Compound, Space group, Functional, Formation energy from the elements [eV per atom], expt.
HfSi, P63/mmc, RPA@r2SCAN, -0.06, "HfSi (Pnma): formation enthalpy -34 kcal/mol (298 K, listed as formation energy)"